Q: What does r2SCAN+D3(BJ) give for HfSn3S4Se2Te2 (Cm, monoclinic) (biaxially strained by -2.4% in the (001) plane)?
A: The average DOS within approximately ±0.4 eV of the Fermi level is 0.198 states/eV per atom, the strain energy per atom is 6.039 meV per atom and the avg. in-plane stress (+ = tension) is -1.559 GPa.

Q: What does DD-r2SCANH give for SrMnTeO6 (P312)?
A: The calculated Eg is 4.92 eV.